Computed values

GGA-PBEsol predicts that NaZn2GaO4 (space group I-42m) has a calculated E_gap of 1.53 eV.

HSE06 gives FePdNi (space group I4mm) a calculated E_gap of 0.00 eV.

GGA-PBEsol gives Ti3Ga (space group Pm-3m) a calculated E_gap of 0.00 eV.

rVV10 gives a free-standing 2D crystal of PtVMoSe6 (space group Cm) (2 layers thick) a calculated E_gap of 0.00 eV.

HSE06 gives the (110) facet of CuAlGe (space group F-43m) (10.1 Å thick film) a calculated E_gap of 0.00 eV.

HSE06 predicts that PuOF (space group P4/nmm) (remark: doubtful) has a calculated E_gap of 1.86 eV.

r2SCAN-L gives SnO2 (space group P6322) a calculated E_gap of 2.24 eV. In experiments on SnO2 (phase not stated), the band gap is 3.5 eV (approximate value, undoped n-type).

HSE06 predicts that SrCa3Ge2 (space group Pmc21) has a calculated E_gap of 0.81 eV.

r²SCAN predicts that ordered Hf0.5Ti1.5CAs (space group P3m1) has a calculated E_gap of 0.00 eV.

r2SCAN+D3(BJ) gives the (100) surface of CaZn3Al (space group I4mm) (10.4 Å film) a calculated E_gap of 0.00 eV.

MS-B86bl gives V4CrMn (space group P4/mmm) a calculated E_gap of 0.00 eV.

HSE03 predicts that the (10-10) surface of Hf2Ni4ZnAl (space group P-3m1) (10.5 Å film) has a calculated E_gap of 0.00 eV.